rev-vdW-DF2 predicts that the reaction Ru(dmpd)2* → Ru(CH3C(CH)CHC(CH2)CH3)(dmpd)* + H* on Ru(10-15) precovered with 5.9 O per nm² (1.69 nm² cell, dmpd: 2,4-dimethylpentadienyl) (remark: this method missed its lab check on clean surfaces' barriers; the layer rearranges into a higher form than its reference, and a lower one may exist; the search may have missed a lower arrangement of the layer; it binds differently on the clean surface) has a transition-state energy relative to that on the clean surface, both referenced to the gas phase of 2.34 eV.